Computed values

With DFT-r2SCAN, we obtain for an O atom (neighbours Zn at 1.96 Å (which has 4 O), Zn at 2.03 Å (4 O), In at 2.19 Å (6 O), In at 2.23 Å (6 O); 2.58 Å from the defect) at an O vacancy (charge +2; the missing O was bonded to 1 Ga and 2 Zn; nearest metals Zn at 2.2 Å, Ga at 2.5 Å, Zn at 2.8 Å, Ga at 3.1 Å and Ga at 3.5 Å) in glassy InGaZnO4 (remark: not checked against measurements; a learned potential made the glass; without the cell's charged background, about 0.2 eV higher per unit of positive charge; with the core hole its sign may differ) an initial-state O 1s core-level shift (CLS) from the mean O binding energy in the defect-free film of 0.15 eV and an initial-state ΔBE(O 1s) vs. the same atom without the defect of 0.67 eV.